According to r2SCAN, V2MoO7 [Pa-3] has a shear modulus μ of 37 GPa and a Young's modulus (Y) of 97 GPa.

At the r2SCAN+rVV10 level, NaHf8Cu4Si8As4Te2Se2Cl [I4/mmm] shows a shear modulus μ of 49 GPa and a Young's modulus (Y) of 121 GPa.

According to r2SCAN, Zn2Al3Sb3Te2 [C2] has a shear modulus μ of 28 GPa and a Young's modulus (Y) of 72 GPa.

At the r2SCAN level, Ti2Ta2AlC3 [P63/mmc] shows a shear modulus μ of 165 GPa and a Young's modulus (Y) of 397 GPa.

At the r2SCAN+U level, Ti3V2W(PO4)6 [R3] shows a shear modulus μ of 59 GPa and a Young's modulus (Y) of 155 GPa.

According to r2SCAN, La3Sb5O12 [I-43m] has a shear modulus μ of 38 GPa and a Young's modulus (Y) of 94 GPa.

At the r2SCAN level, Ga4Nb3O14 [P-1] shows a shear modulus μ of 72 GPa and a Young's modulus (Y) of 187 GPa.

At the r2SCAN+rVV10 level, Sn3O4 [P4_2/mbc] shows a shear modulus μ of 17 GPa and a Young's modulus (Y) of 48 GPa.

At the r2SCAN+rVV10 level, ZrTi3N4 [Pm-3m] shows a shear modulus μ of 187 GPa and a Young's modulus (Y) of 461 GPa.

At the r2SCAN level, Zr4MnBi2 [I4/mcm] shows a shear modulus μ of 48 GPa and a Young's modulus (Y) of 118 GPa.

At the r2SCAN level, ScZr3O [Pm-3m] shows a shear modulus μ of 63 GPa and a Young's modulus (Y) of 160 GPa.

According to r2SCAN+rVV10, AlGe2Se6 [C222] has a shear modulus μ of 13 GPa and a Young's modulus (Y) of 34 GPa.

According to r2SCAN, Zr4Co7Ga [Amm2] has a shear modulus μ of 46 GPa and a Young's modulus (Y) of 126 GPa.

According to r2SCAN, Sc4Hf3O12 [P-1] has a shear modulus μ of 82 GPa and a Young's modulus (Y) of 217 GPa.

According to r2SCAN, NiW4S8 [R3m] has a shear modulus μ of 53 GPa and a Young's modulus (Y) of 134 GPa.

According to r2SCAN, Y17Ga6CmO36 [Cm] has a shear modulus μ of 67 GPa and a Young's modulus (Y) of 174 GPa.